Simulation summary

According to PBEsol on HSE06 geometries, an aluminum vacancy next to sulfur replacing nitrogen in AlN (charge -1, spin 1/2, about C1 symmetry, nucleus: N with 4 Al at 1.88 to 1.90 Å, 2.89 Å from the atom with the most spin, the higher in isotropic coupling's size of 2 such) has an isotropic ¹⁴N hfcc of 2.77 MHz, a dipolar hyperfine coupling T of ¹⁴N (A∥ = A_iso + 2T) of 2.45 MHz, an e²Qq/h (¹⁴N) of 0.12 MHz and a spin-up minus spin-down electron count in the atom's Voronoi cell of 0.044 electrons.